Computed values

gas-phase EI fragmentation pathway CClI + e⁻ → CCl + I⁺ + 2e⁻ by CCSD(T)//ωB97X-D3(BJ) -> thermochemical threshold energy at 0 K 12.15 eV
hydroxylated (-111) surface of monoclinic ZrO2, with 4.5 bridging OH groups per nm², tetrakis(dimethylamido)hafnium adsorbed on a full inhibitor layer of butylphosphonic acid (bound by BuPO3H2 + OH* → PC4H10O3* + H2O; 4.5 per nm²), less one molecule per cell,, 1.33 nm² cell, gas at 10 Pa by transition-state theory on rev-vdW-DF2//r2SCAN+rVV10 (remark: not checked against measurements; the reference layer relaxed to a lower form; with estimated vibrations) -> log10 of the equilibrium fractional coverage by the intact molecule, ignoring reactions (250 °C) -8.5
the reaction RhCp(CO)2* + O* → Rh(cyclo[CCHCHCHCH])(CO)2* + OH* on Rh(111) precovered with 5.1 O per nm², 1.57 nm² cell by harmonic transition-state theory on RPBE//rev-vdW-DF2 (remark: may be too fast, as any rise to the separated fragments isn't counted) -> log10 of the forward rate constant in s⁻¹ (200 °C, per site at unit coverages) -7.3, log10 of the forward rate constant in s⁻¹ (300 °C, per site at unit coverages) -3.8, log10 of the forward rate constant in s⁻¹ (400 °C, per site at unit coverages) -1.3
N at the Σ3 (112)[1-10] symmetric tilt grain boundary in bcc W, one solute atom per 0.74 nm² by DFT-r2SCAN (remark: only its sign was checked against measurements) -> Rice-Wang change in the work of separation per solute atom (negative if embrittling) (solute left where the cleavage finds it) -1.20 eV, change in the work of separation per area (solute left where the cleavage finds it) -0.26 J/m²
rutile TiO2 supercell (16 formula units) with 1 Te substituting for Ti, stress-free, space group Fmm2, the ideal rutile cell's axes a ≤ b, single domain at 0 K and fixed strain by DFT (LDA) (remark: the same calculation in r2SCAN+rVV10 missed its lab check; a very soft mode makes the permittivity uncertain along one axis; functionals disagree on how polar it is; undoped rutile TiO2 comes out much too soft) -> lowest principal static permittivity 320, middle principal static permittivity 355, highest principal static permittivity 700
initially bare Ru(0001), after adsorbing 1.3 Cl per nm², 0.76 nm² cell by r2SCAN+rVV10 -> mean Bader charge before the modification (surface Ru bonded to 1 Cl of the added atoms) -0.06 e, mean Bader charge after the modification (surface Ru bonded to 1 Cl of the added atoms) 0.08 e, mean length of the intact back bonds to Ru before the modification (surface Ru bonded to 1 Cl of the added atoms) 2.656 Å, mean length of the intact back bonds to Ru after the modification (surface Ru bonded to 1 Cl of the added atoms) 2.673 Å
gaseous Rh(C5Me5)⁻, quartet, anion of: (pentamethylcyclopentadienyl)rhodium by ωB97X-D3(BJ) -> Hirshfeld charge on the Rh atom -0.33 e, Hirshfeld charge on the pentamethylcyclopentadienyl ligand -0.67 e, Hirshfeld spin population on the Rh atom 2.51, Hirshfeld spin population on the pentamethylcyclopentadienyl ligand 0.50
amorphous InGaZnO4, Zn atom (neighbours O at 1.96, 1.96 and 2.04 Å; H at 1.63 Å; nearest metal Zn at 2.96 Å; 1.63 Å from the defect) at interstitial H (charge -1; as H on metal; nearest metals Zn at 1.6 Å, Zn at 1.7 Å, In at 3.2 Å, In at 3.2 Å and Ga at 3.3 Å) by DFT-r2SCAN (remark: not checked against measurements; a learned potential made the glass; usually not the lowest form at this charge; without the cell's charged background, about 0.2 eV higher per unit of positive charge; with the core hole its sign may differ) -> initial-state Zn 1s binding-energy shift (relative to its element's mean in the defect-free film) 0.17 eV, initial-state Zn 1s binding-energy shift (relative to the same atom without the defect) 0.04 eV
gaseous SiS2, name: silicon disulfide by B2GP-PLYP-D3(BJ)//ωB97X-D3(BJ) -> vertical ionization energy 10.32 eV, adiabatic ionization energy 10.23 eV
amorphous TiO2 with 4.1 OH per 100 Å² of surface, H2 adsorbed on a full inhibitor layer of acetylacetone (enol) (bound by Hacac + OH* → C5H7O2* + H2O; 2.0 per nm²), 1.46 nm² cell by r2SCAN+rVV10 (remark: one patch of a glass that a learned potential made) -> change in the cell's dipole moment on adsorption (positive if its positive end points outward) 0.00 e Å, zero-point correction to the adsorption energy 0.07 eV, harmonic entropy of adsorption (250 °C, 1 bar) -83 J/(mol K)
RuF5 on Al-terminated RuAl(100) by detailed balance with unit sticking on optB88-vdW//rev-vdW-DF2 (remark: the same calculation in rev-vdW-DF2 missed its lab check on binding energies) -> log10 of the desorption rate constant in s⁻¹ (200 °C) -78.6, log10 of the desorption rate constant in s⁻¹ (300 °C) -61.7, log10 of the desorption rate constant in s⁻¹ (400 °C) -49.8
aqueous equilibrium [Cu(H2O)4]⁺ + SO4²⁻ ⇌ [Cu(SO4)(H2O)3]⁻ + H2O, ligand, in any protonation state: sulfate by ωB97M-V/SMD//B3LYP-D4 with no outer waters (remark: this method missed its lab check; the method's mean absolute error on like measurements is 8.1 log units) -> log10 of the binding constant at 25 °C 6.6, standard Gibbs energy of reaction at 25 °C -37.7 kJ/mol
sublimation 1/2 In2(C7H10F6NO2)2(Me)4(s) → InC9F6H16NO2(g) (C7H10F6NO2 has SMILES COCCNCC([O-])(C(F)(F)F)C(F)(F)F), molecular crystal, space group P21/c, 2 formula units per primitive cell by rev-vdW-DF2 (remark: this method missed its lab check on differences between like compounds; this functional's sublimation energies depend on the pseudopotentials) -> static sublimation energy (no vibrations) 134.9 kJ/mol, sublimation enthalpy at 298 K 127.7 kJ/mol
amorphous In-Ga-Zn oxide (In:Ga:Zn = 1:1:2), Ga atom (bonded to 4 O; 2.59 Å from the defect) at interstitial H (charge -1; as H on metal; nearest metals Ga at 1.6 Å, Zn at 2.1 Å, Ga at 2.6 Å, Zn at 2.7 Å and Ga at 3.1 Å) by LAK on r2SCAN geometries (remark: such values missed their lab check; a learned potential made the glass; usually not the lowest form at this charge) -> quadrupole coupling C_Q of ⁷¹Ga 25.5 MHz
gaseous V(NEtMe)2⁻, quintet, anion of: bis(ethylmethylamido)vanadium by r2SCAN-D4//ωB97X-D3(BJ) (remark: the triplet is spin-contaminated, so the true gap may differ much) -> electronic energy of the triplet relative to the quintet 0.42 eV
gaseous TeH(vinyl)⁺, doublet, cation of: hydrido(vinyl)tellurium by ωB97X-D3(BJ) -> zero-point energy 1.334 eV, lowest harmonic wavenumber 250 cm-1, highest harmonic wavenumber 3260 cm-1
Al-doped HfO2/SiO2 on Si(001), mean line of the regular O atoms inside the amorphous SiO2 on the channel's upper face in a stack by HSE06 ΔSCF (remark: one small model of the interface) -> core-level O 1s binding energy (from the valence band maximum of Si, calibrated to one measured line) 531.89 eV
SiH3CH2CHCH2* → SiH2CH2CHCH2* + H* on the Si-terminated CoSi2(111) surface by harmonic transition-state theory on RPBE//rev-vdW-DF2 -> log10 of the backward rate constant in s⁻¹ (300 °C, per site at unit coverages) 0.0, log10 of the reaction probability per collision from the gas (300 °C) -14.8
the gas-phase reaction Ti(CH2Ph)(NMe2)3 → Ti(NMe2)3 + CH2Ph by a collision-limit estimate on ωB97M-V//PBE0-D3(BJ) (remark: not checked against measurements; unsure, as CCSD(T) disagrees) -> log10 of an upper bound on the high-pressure rate constant in s⁻¹ (200 °C) -5.5, log10 of an upper bound on the high-pressure rate constant in s⁻¹ (300 °C) -1.0, log10 of an upper bound on the high-pressure rate constant in s⁻¹ (400 °C) 2.1
the reaction MoO(OH)* → MoO2* + H* on Mo(321) by harmonic transition-state theory on RPBE//rev-vdW-DF2 -> log10 of the forward rate constant in s⁻¹ (200 °C) 8.9, log10 of the forward rate constant in s⁻¹ (300 °C) 9.6, log10 of the forward rate constant in s⁻¹ (400 °C) 10.1, log10 of the backward rate constant in s⁻¹ (300 °C, per site at unit coverages) -2.0
polar dissociation of an isolated Ru(CO)(N2) molecule to Ru(N2)⁻ and CO⁺ by electron impact by ωB97M-V//ωB97X-D3(BJ) (remark: not checked against measurements; unsure, as CCSD(T) disagrees; spin-contaminated) -> thermochemical threshold energy at 0 K 15.61 eV
GaSe(1L)/Ga2Se3(1L) stack (polar Ga2Se3, α-In2Se3 prototype), 1×1 on 1×1 cells, the polar layer strained to fit, the polar layer's dipole towards GaSe, which lies on its fourfold side by rev-vdW-DF2 with spin-orbit coupling (remark: not checked against measurements) -> calculated band gap 0.7 eV
2H-MoS2, sulfur-site nitrogen, in the growth that favours it most, with chemical potentials relative to the elements of -1.03 eV for N and -1.38 eV for S by r2SCAN+rVV10 with HSE06 band edges (remark: not checked against measurements) -> formation energy with Fermi level at valence band top (charge 0) 1.79 eV, formation energy with Fermi level at valence band top (charge -1) 1.94 eV, formation energy with Fermi level in mid gap 1.20 eV
B3Nb2 [Cmcm] by rev-vdW-DF2 -> highest phonon frequency, without LO-TO splitting 762 cm-1, zero-point energy 0.081 eV/atom, vibrational entropy at 298 K per mole of formula units 70.9 J/(mol K)